First-principles data

With RPBE//rev-vdW-DF2, we obtain for the reaction Me-amd* + CH3CH2OH* → HMe-amd* + CH3CH2O* on Ru(0001) (HMe-amd: N,N'-dimethylacetamidine, Me-amd: N,N'-dimethylacetamidinate) an activation energy relative to the separately adsorbed reactants of 0.37 eV.

Calculations on the reaction Me-amd* + HCOOH* → HMe-amd* + HCOO* on Ir(111) (HMe-amd: N,N'-dimethylacetamidine, Me-amd: N,N'-dimethylacetamidinate) with rev-vdW-DF2 (remark: this method missed its lab check) yield an activation energy relative to the separately adsorbed reactants of 0.39 eV.